First-principles data

AgCu2Al (space group #6), -1.2% uniaxial strain along [010] by PBEsol -> volume 13.6 Å³ per atom
C4H6N2S2Ge (space group Pmmn) by r2SCAN+D3(BJ) -> volume 13.1 Å³ per atom